monoclinic ZrO2 [P2_1/c, No. 14], Au_Zr defect, charge -2, spin 1/2, about C1 symmetry, nucleus: Zr with 7 O at 2.07 to 2.30 Å, 3.05 Å from the atom with the most spin; HSE06 (remark: hardly checked against measurements for such a metal; the isotropic part is numerically unsure by about 3 MHz; the isotropic part lacks core polarization); A(⁹¹Zr) principal value (smallest in magnitude): 3.04 MHz; zirconium-91 principal hyperfine coupling (intermediate in magnitude): 3.51 MHz; zirconium-91 principal hyperfine coupling (largest in magnitude): 3.96 MHz
reaction Ru(Me-amd)2(CO)2* → Ru(Me-amd)2(CO)* + CO* on Al-terminated RuAl(100) precovered with 1.9 Me-amd per nm², 1.61 nm² cell, Me-amd: N,N'-dimethylacetamidinate; rev-vdW-DF2 (remark: DFT didn't follow the whole path); stretched Ru-C bond length in the TS geometry (bond breaking): 2.86 angstrom; magnitude of the TS imaginary frequency with the slab atoms held fixed: 45 cm⁻¹; net Bader charge of the adsorbate at the transition state: -2.93 e; zero-point energy correction to the forward activation energy: -0.03 eV
alpha-Al2O3 [R-3c, No. 167], N_O-Cu_i, charge -1, spin 1/2, about C1 symmetry, nucleus: O with 4 Al at 1.81 to 2.08 Å and 1 Cu at 2.29 Å, 2.08 Å from the atom with the most spin; r2SCAN on HSE06 geometries (remark: this charge is never the stable one); quadrupolar coupling constant χ of oxygen-17: 2.34 MHz; net unpaired spin inside the atomic Voronoi polyhedron: 0.091 electrons
the fourth transition state in the aqueous cleavage of the Si-O bond of SiF3-OAl(OH)2(H2O) (a cluster model of a silicate of Al) by water (helped by H3PO4), 3 further explicit waters, etchant at 1 mol/L, associative path; at this point: Si-O breaks; B3LYP-D4/C-PCM; d(Si–O) for the bond to the leaving group: 2.402 angstrom; magnitude of the imaginary frequency ν‡: 71 cm⁻¹
WOCl4* → WOCl3* + Cl* on tetragonal WSi2(112), Si-terminated, 3.2 N(CH3)2 nm⁻² precoverage, 1.24 nm² cell; harmonic transition-state theory on r2SCAN+rVV10//rev-vdW-DF2 (remark: the same calculation in rev-vdW-DF2 missed its lab check on clean surfaces' barriers; the layer rearranges into a higher form than its reference, and a lower one may exist; any barrier to entering the layer is left out; may be too fast, as any rise to the separated fragments isn't counted); log10 of the reactive sticking probability at 300 °C, assuming no blocking by the layer: 0.0
4H-SiC [P6_3mc, No. 186], Sc_Si-Si_C, 4H polytype, charge 0, spin 1/2, on the quasi-cubic site of C and the quasi-cubic site of Si, about C3v symmetry, nucleus: Si with 4 C at 1.88 to 1.96 Å, 6.77 Å from the atom with the most spin; DD-PBE0 on HSE06 geometries (remark: the isotropic part lacks core polarization); isotropic HFCC of ²⁹Si: -11.2 MHz; ²⁹Si dipolar hyperfine coupling T (A∥ = a_iso + 2T): -1.35 MHz
non-crystalline In–Ga–Zn oxide with [In]:[Ga]:[Zn] = 3:1:1, In atom (bonded to 6 O; to 5 O without the defect; 3.73 Å from the defect) at an O vacancy (charge 0; the missing O was bonded to 2 In and 2 Zn; nearest metals Zn at 1.5 Å, In at 1.9 Å, In at 2.3 Å, Zn at 2.3 Å and Zn at 3.5 Å); r2SCAN (remark: not checked against measurements; a learned potential made the glass; it may ionize in a larger cell; with the core hole its sign may differ); In 1s binding energy shift in the initial-state approximation, relative to the In mean in the pristine film: 0.04 eV; In 1s binding energy shift in the initial-state approximation, relative to the same atom without the defect: 0.07 eV
amorphous In-Ga-Zn oxide (In:Ga:Zn = 3:2:1), O atom (neighbours Ga at 1.81 Å (which has 4 O), Zn at 1.98 Å (5 O), In at 2.09 Å (5 O); 2.96 Å from the defect) at an O vacancy (charge +2; the missing O was bonded to 3 In and 1 Ga; nearest metals Ga at 2.1 Å, In at 2.3 Å, In at 2.4 Å, In at 2.8 Å and Zn at 2.9 Å); r2SCAN with half a core hole (remark: such values missed their lab check; a learned potential made the glass; includes a lasting rearrangement of the glass); oxygen K-edge absorption threshold shift ΔE relative to the same atom in the absence of the defect: -0.37 eV; ΔE_centroid (O K-edge XAS, relative to the same atom without the defect): 0.47 eV
bare GaN(10-10), Ga atom (in CH3Ga; bonded to C, and to 2 N and Ga of the surface) of reacted GaMe3 (split into CH3Ga (on Ga and N) and 2 × CH3 (on Ga)), coverage 1.01 per nm²; r2SCAN+rVV10 (remark: other products may be lower); bond length d(Ga-C): 1.93 angstrom; Ga–N bond length to the surface: 1.95 angstrom; Ga–Ga bond length to the surface: 2.51 angstrom; height above the topmost non-hydrogen atom of the adsorbate-free surface: 1.4 angstrom
Co diffusion along the coincidence interface of Rh(111) with β-Si3N4(0001), matched at 25:3 surface cells, rotated by 30°, Si3N4 strained by 2% and 2%; RPBE (remark: the same calculation in r2SCAN missed its lab check; an idealized interface); activation energy Q for diffusion parallel to [-101], incl. any defect formation: 2.32 eV; activation energy Q for diffusion parallel to [1-21], incl. any defect formation: 2.32 eV; activation energy difference relative to bulk diffusion, along the easiest direction: -0.89 eV; activation energy in the easiest direction minus the bulk value, plus the segregation energy: -1.12 eV
gaseous RhCl3F3; PW6B95-D3(BJ)//ωB97X-D3(BJ) (remark: the doublet is spin-contaminated, so the true gap may be twice this; a ground state's spin is unsure; a species has a lower, rearranged form); E(S = 1/2) − E(S = 3/2): -0.1 kJ/mol
elementary step COH* → CO* + H* on the Si-terminated ZrSi2(021) surface, axes c < a < b; r2SCAN+rVV10//rev-vdW-DF2 (remark: the same calculation in rev-vdW-DF2 missed its lab check); barrier height from the adsorbed reactant to the transition state: 0.63 eV
amorphous-phase Ga2O3, O atom (bonded to 3 Ga; 3.31 Å from the defect) at an O vacancy holding one H (charge +1; as H on metal; the missing O was bonded to 3 Ga; nearest metals Ga at 1.9 Å, Ga at 2.0 Å, Ga at 2.4 Å, Ga at 2.8 Å and Ga at 3.6 Å); r2SCAN (remark: not checked against measurements; a learned potential made the glass; without the cell's charged background, about 0.2 eV higher per unit of positive charge; with the core hole its sign may differ); O 1s binding energy shift in the initial-state approximation, relative to the O mean in the pristine film: 1.20 eV; O 1s binding energy shift in the initial-state approximation, relative to the same atom without the defect: 0.24 eV
the reaction N2H4* → NH2NH* + H* on Ir(111) precovered with 1.9 hfac per nm², 1.61 nm² cell, hfac: hexafluoroacetylacetonate; r2SCAN+rVV10//rev-vdW-DF2 (remark: the same calculation in rev-vdW-DF2 missed its lab check on clean surfaces' barriers; the barrier may be too high, as the path starts above the reactants' lowest state); barrier height from the adsorbed reactant to the transition state: 1.35 eV; transition-state energy relative to the separately adsorbed products: 1.17 eV
Ge(001)-(2×1) with no spectator adsorbates around the reaction site, reaction CH(CH3)2* → H* + C3H6(g) (β-hydride elimination; the group's β H atom goes to a surface Ge atom that is two bonds from its site) at the two atoms of one dimer (Ge-CH(CH3)2 and Ge-H), 2.56 nm² cell; RPBE//r2SCAN+rVV10 (remark: not checked against measurements); activation barrier: 1.76 eV; reverse activation barrier measured from the adsorbed final state: 0.64 eV; max(E_j − E_i) over all states i and later states j of the reaction path, including the desorbed state: 1.76 eV
bare α-quartz SiO2(0001), closed by siloxane bridges, reaction H2 → H* + H* (dissociative adsorption), 1.44 nm² cell; r2SCAN+rVV10 (remark: this method missed its lab check on barriers; another bond may react more easily; may be largely strain); energy barrier relative to the adsorbed reactants: 3.27 eV; TS energy relative to isolated reactants: 3.23 eV; reverse barrier: 0.74 eV
γ-InSe (R3m) doped with Zn on 3.12% of the In sites (5.3×10²⁰ cm⁻³), bulk layered crystal, periodic array of neutral dopants, site beside 3 Se and 1 In (in its layer's lower half, along z), at the undoped r2SCAN+rVV10 lattice, site symmetry 3m, no spin-orbit coupling; r2SCAN on r2SCAN+rVV10 geometries (remark: not checked against measurements; another form is close in energy, and other methods may prefer it); ε_v − ε_F for the undoped host with a jellium background at matched hole concentration: 0.311 eV
amorphous Ga-Zn-O with Ga:Zn = 1:1, O atom (bonded to 2 Ga and 1 Zn at 1.83 to 2.03 Å) (the higher in coupling of 2 such), defect-free, quenched sample 6; r2SCAN (remark: such values missed their lab check; a learned potential made the glass); ¹⁷O quadrupolar coupling constant C_Q: 5.18 MHz; η_Q: 0.08
elementary step CH3CH(CH3)OH* → CH3C(CH3)OH* + H* on Rh(111) precovered with 1.9 cyclopentadienyl groups per nm², 1.57 nm² cell; rev-vdW-DF2 (remark: this method missed its lab check on clean surfaces' barriers); barrier height from the adsorbed reactant to the transition state: 0.79 eV
reaction Ni(EtCp)2* → Ni(cyclo[C(CHCH3)CHCHCHCH])(EtCp)* + H* on Ni/Si-terminated NiSi(111) precovered with 1.3 (EtCp) per nm², 1.54 nm² cell; optB88-vdW//rev-vdW-DF2 (remark: the same calculation in rev-vdW-DF2 missed its lab check on clean surfaces' barriers); barrier height from the adsorbed reactant to the transition state: 0.86 eV; transition-state energy relative to the separately adsorbed products: 1.95 eV
reaction 4 Al(CH3CH(CH2)CH3)3(g) + ZrCpCl3(g) → ZrAl3(s) + AlCl3(g) + 8/3 CH3CH(CH3)CH3(g) + 28/3 CH3C(CH2)CH3(g) + 5/3 CH3CCH(g) + 5/2 H2(g); RPBE//rev-vdW-DF2 (remark: this method missed its lab check, putting depositions too far uphill); reaction energy (electronic): 4.27 eV; reaction Gibbs energy at 200 °C with all gaseous species at partial pressures of 1 bar: -5.62 eV; reaction Gibbs energy at 300 °C with all gaseous species at partial pressures of 1 bar: -7.45 eV; reaction Gibbs energy at 400 °C with all gaseous species at partial pressures of 1 bar: -9.27 eV
non-crystalline In–Ga–Zn oxide with [In]:[Ga]:[Zn] = 5:1:3, Zn atom (bonded to 4 O; 2.78 Å from the defect) at an O vacancy (charge +2; the missing O was bonded to 2 In and 2 Zn; nearest metals In at 2.1 Å, Zn at 2.4 Å, In at 2.6 Å, Zn at 2.8 Å and Zn at 2.8 Å); r2SCAN (remark: not checked against measurements; a learned potential made the glass; includes a lasting rearrangement of the glass; without the cell's charged background, about 0.2 eV higher per unit of positive charge; with the core hole its sign may differ); Zn 1s binding energy shift in the initial-state approximation, relative to the Zn mean in the pristine film: 0.02 eV; Zn 1s binding energy shift in the initial-state approximation, relative to the same atom without the defect: -0.02 eV
2H-AlN, Y_Al-V_Al, charge 0, spin 3/2, about Cs symmetry, nucleus: Y with 5 N at 2.15 to 2.61 Å, part of the defect, 4.28 Å from the atom with the most spin; HSE06 (remark: the isotropic part lacks core polarization); isotropic part of the ⁸⁹Y hyperfine tensor: 1.94 MHz; anisotropic ⁸⁹Y hyperfine parameter b (A∥ = a + 2b): -0.58 MHz
NbP [I41md], free-standing 1.09 nm thick (112) film, 10 atomic layers, unlike faces with the top one Nb-terminated, with 3.4 O atoms/nm² adsorbed in an ordered layer on the top face; PBEsol on rescaled r2SCAN geometries; DOS(E_F) normalised by the number of atoms in the conductor: 0.414 states/(eV atom)
rearranged form of bare monoclinic HfO2(001), then modified (O replaced by 2 F: 0.9 per nm²), recoil ejection of Hf from the surface, kick along the outward normal to the Hf atom, which has 5 Hf-O and 1 Hf-F bonds to the surface and lies 1.20 Å below the highest atom, 1.06 nm² cell at 0 K, one trajectory after a recoil of 18.36 eV; r2SCAN molecular dynamics; potential energy gain after 115.26 fs: 11.70 eV; potential energy gain after 145.26 fs: 12.49 eV; potential energy gain after 180.13 fs: 12.77 eV; potential energy gain after 219.9 fs: 13.60 eV
aqueous cleavage of the Si-F bond of Si(OSiH3)3-F (a cluster model of fluorinated SiO2) by OH⁻, 3 further explicit waters, etchant at 1 mol/L, associative path; ωB97M-V/SMD//B3LYP-D4 (remark: this method missed its lab check; no saddle was found, so a constrained structure stands in for it); E_el(TS1, Si-O formation) − E_el(separated reactants): -42.1 kJ/mol
MoN [Pnma], dissolved Cr, rich limits set by the pure elements or spontaneous vacancies, ignoring other compounds; RPBE on r2SCAN geometries (remark: the same calculation in r2SCAN missed its lab check; the perfect host can distort, which makes this less sure; this route is in doubt); activation energy for Mo-vacancy-mediated diffusion at equilibrium under Mo-rich conditions, referenced to the most stable site: 2.76 eV; activation energy for Mo-vacancy-mediated diffusion at equilibrium under N-rich conditions, referenced to the most stable site: 2.32 eV
SiH(NMe2)3 adsorbed on hydroxylated wurtzite ZnO(0001), with 5.6 bridging OH per nm², coverage 0.92 per nm², intact; rev-vdW-DF2//r2SCAN+rVV10 (remark: not checked against measurements; the slab has an unscreened polarization field; a bond of the surface opens); binding energy to the surface (negative if bound): -1.29 eV
the aqueous cleavage of the Si-Si bond of Si(OH)3-Si(SiH3)3 (a cluster model of silicon) by HF, 3 further explicit waters, etchant at 1 mol/L, associative path; r2SCAN-D4/SMD//B3LYP-D4 (remark: this method missed its lab check; the change with temperature is unreliable); common logarithm of the transition-state theory (TST) rate per bond per second in 1 molar etchant at 80 °C: 4.0
beta-Si3N4, Al_Si-Si_N, in its lowest form at each charge; r2SCAN (remark: the pair may not be bound; not checked against measurements); relaxation volume ΔV_rel of the 0 charge state: 19.2 Å3; slope of the defect formation energy versus biaxial strain in the (001) plane (tensile positive) for charge state 0: -713 meV/%; minimum ∂E_form/∂ε over orientations, uniaxial tension along [100] with lateral relaxation, charge state 0: -235 meV/%; rate of change of the formation energy with uniaxial-stress tensile strain along [100], q = 0, highest value over orientations: -177 meV/%
layered hexagonal GaN co-doped with 12.5 cat% Li and 12.5 cat% P, held flat, stress-free, one quasi-random Ga36Li6P6N48 cell; LDA (remark: not checked against measurements); energy relative to the wurtzite-type (B4) structure: 338.4 meV per formula unit
layered hexagonal (held flat) AlN with Mg on 12.5% of the cation sites and Hf on 12.5% of the cation sites, with the dopants filling whole columns along c, stress-free, Al36Mg6Hf6N48 cell; LDA (remark: not checked against measurements); energy relative to the wurtzite-type (B4) structure: 108.8 meV per formula unit